Calculated properties

formula, symmetry, case, method, result, lab value
ordered Sn0.5Ge0.5Se, Pmc2_1, -, r2SCAN+rVV10, mass density 5.73 g/cm^3; decomposition energy ΔE_d (compound minus competing phases) 21 meV/atom; E_coh 3.57 eV atom⁻¹, -
double perovskite Sr2AlTaO6, -, -, r2SCAN+rVV10, mass density 6.79 g/cm^3; decomposition energy ΔE_d (compound minus competing phases) -70 meV/atom; E_coh 6.75 eV atom⁻¹, -
Cu2ZnSiS4, Pc, -, r2SCAN, mass density 4.04 g/cm^3; decomposition energy ΔE_d (compound minus competing phases) -17 meV/atom; E_coh 3.89 eV atom⁻¹, "Cu2ZnSiS4 (orthorhombic wurtz-stannite, Pmn21): density 3.97 g/cm³ (calculated from X-ray cell)"
Zr4FeZn3, P4/mmm, -, r2SCAN, mass density 7.14 g/cm^3; decomposition energy ΔE_d (compound minus competing phases) 25 meV/atom; E_coh 4.23 eV atom⁻¹; DOS at E_F 0.49 per eV per atom, -
PtAu2, I4/mmm, -, r2SCAN, mass density 19.52 g/cm^3; decomposition energy ΔE_d (compound minus competing phases) 34 meV/atom; E_coh 4.11 eV atom⁻¹; DOS at E_F 0.40 per eV per atom, -
Sr3Ga3TaSi2O14, P321, -, r2SCAN, mass density 5.10 g/cm^3; decomposition energy ΔE_d (compound minus competing phases) -20 meV/atom; E_coh 5.98 eV atom⁻¹, "density 5.12 g/cm³ (langasite type, single crystal, 298 K)"
GdNiC2, Amm2, -, r2SCAN, mass density 8.01 g/cm^3; decomposition energy ΔE_d (compound minus competing phases) -65 meV/atom; E_coh 6.36 eV atom⁻¹; DOS at E_F 0.25 per eV per atom, -
LiMnI4, P2/m, -, r2SCAN+rVV10, mass density 4.95 g/cm^3; decomposition energy ΔE_d (compound minus competing phases) 38 meV/atom; E_coh 2.64 eV atom⁻¹; DOS at E_F 0.31 per eV per atom, -
MgZnSi2P4, I-4, -, r2SCAN, mass density 2.82 g/cm^3; decomposition energy ΔE_d (compound minus competing phases) 16 meV/atom; E_coh 3.71 eV atom⁻¹, -
La2Si3O9, P6_3/m, -, r2SCAN, mass density 4.16 g/cm^3; decomposition energy ΔE_d (compound minus competing phases) 42 meV/atom; E_coh 6.72 eV atom⁻¹, -
Rb2PtC2, P-3m1, -, r2SCAN, mass density 4.93 g/cm^3; decomposition energy ΔE_d (compound minus competing phases) -50 meV/atom; E_coh 4.64 eV atom⁻¹, -
CaLa2SnN, P4/mmm, -, r2SCAN+rVV10, mass density 5.90 g/cm^3; decomposition energy ΔE_d (compound minus competing phases) 11 meV/atom; E_coh 4.97 eV atom⁻¹; DOS at E_F 0.44 per eV per atom, -
Ni6InTe2, I4mm, -, r2SCAN+rVV10, mass density 8.94 g/cm^3; decomposition energy ΔE_d (compound minus competing phases) 25 meV/atom; E_coh 4.25 eV atom⁻¹; DOS at E_F 0.53 per eV per atom, -
FeAl2O4, Fd-3m, -, r2SCAN, mass density 4.29 g/cm^3; decomposition energy ΔE_d (compound minus competing phases) 49 meV/atom; E_coh 6.04 eV atom⁻¹, density 4.21 g/cm³ (spinel)
Ba3ZnON2, P4/mmm, -, r2SCAN, mass density 5.60 g/cm^3; decomposition energy ΔE_d (compound minus competing phases) 9 meV/atom; E_coh 4.07 eV atom⁻¹, -
Cu2BeSiTe4, I-42m, -, r2SCAN+rVV10, mass density 5.65 g/cm^3; decomposition energy ΔE_d (compound minus competing phases) 33 meV/atom; E_coh 3.54 eV atom⁻¹, -
PdAg, P4/nmm, -, r2SCAN, mass density 11.13 g/cm^3; decomposition energy ΔE_d (compound minus competing phases) 25 meV/atom; E_coh 3.54 eV atom⁻¹; DOS at E_F 0.47 per eV per atom, -
SiNF, Pmn2_1, -, r2SCAN+rVV10, mass density 3.01 g/cm^3; decomposition energy ΔE_d (compound minus competing phases) 13 meV/atom; E_coh 5.71 eV atom⁻¹, -
Cu8Mg4Ge4Te15S, Cm, -, HSEsol, mass density 5.45 g/cm^3; decomposition energy ΔE_d (compound minus competing phases) 30 meV/atom, -
DyNi4As2, P4_2/mnm, -, r2SCAN, mass density 9.40 g/cm^3; decomposition energy ΔE_d (compound minus competing phases) 5 meV/atom; DOS at E_F 0.72 per eV per atom, -
BaGaF5, P212121, -, r2SCAN+rVV10, mass density 5.29 g/cm^3; decomposition energy ΔE_d (compound minus competing phases) -86 meV/atom; E_coh 4.96 eV atom⁻¹, -
SnNbS2, P6_3/mmc, -, r2SCAN, mass density 5.42 g/cm^3; decomposition energy ΔE_d (compound minus competing phases) 0 meV/atom; E_coh 4.89 eV atom⁻¹; DOS at E_F 0.28 per eV per atom, "density 5.51 g/cm³ (X-ray density, X-ray powder diffraction)"
LiAg4Sb, Cmmm, -, r2SCAN, mass density 8.55 g/cm^3; decomposition energy ΔE_d (compound minus competing phases) 43 meV/atom; E_coh 2.73 eV atom⁻¹; DOS at E_F 0.29 per eV per atom, -
BaW2O6, Cmcm, -, r2SCAN, mass density 7.89 g/cm^3; decomposition energy ΔE_d (compound minus competing phases) 42 meV/atom; E_coh 6.47 eV atom⁻¹; DOS at E_F 0.28 per eV per atom, -
Hf7Ta, P-6m2, no spin, r2SCAN, mass density 13.69 g/cm^3; E_coh 6.54 eV atom⁻¹; DOS at E_F 0.907 per eV per atom, -
Ti35V, P-6m2, -, r2SCAN, mass density 4.62 g/cm^3; decomposition energy ΔE_d (compound minus competing phases) 34 meV/atom; E_coh 4.66 eV atom⁻¹; DOS at E_F 0.86 per eV per atom, -
ordered ZnSe0.75S0.25, R3m, -, r2SCAN, mass density 5.02 g/cm^3; decomposition energy ΔE_d (compound minus competing phases) 9 meV/atom; E_coh 2.93 eV atom⁻¹, -
Ba6IrO2, C2/c, -, r2SCAN, mass density 4.36 g/cm^3; decomposition energy ΔE_d (compound minus competing phases) 57 meV/atom; E_coh 4.07 eV atom⁻¹; DOS at E_F 0.48 per eV per atom, -
Sr6P3N, R-3c, -, r2SCAN, mass density 3.50 g/cm^3; decomposition energy ΔE_d (compound minus competing phases) 23 meV/atom; E_coh 3.70 eV atom⁻¹, -
CaYCuSe3, Cmcm, -, r2SCAN, mass density 5.11 g/cm^3; decomposition energy ΔE_d (compound minus competing phases) -6 meV/atom; E_coh 4.69 eV atom⁻¹, -
Be2Si2AsP3, C2, -, r2SCAN, mass density 2.92 g/cm^3; decomposition energy ΔE_d (compound minus competing phases) 4 meV/atom; E_coh 4.16 eV atom⁻¹, -
HoPt3, Pm-3m, -, r2SCAN, mass density 18.39 g/cm^3; decomposition energy ΔE_d (compound minus competing phases) -107 meV/atom; DOS at E_F 0.72 per eV per atom, -